Calculated properties

LAK on r2SCAN geometries gives a Ga atom (bonded to 4 O; 3.91 Å from the defect) at interstitial H (charge +1; as a hydroxyl; nearest metals In at 2.6 Å, In at 2.6 Å, Ga at 2.8 Å, Zn at 3.1 Å and In at 3.1 Å) in amorphous InGaZnO4 of low density (5.53 g/cm³) (remark: such values missed their lab check; a learned potential made the glass; includes a lasting rearrangement of the glass) a quadrupole coupling C_Q of ⁷¹Ga of -14.3 MHz.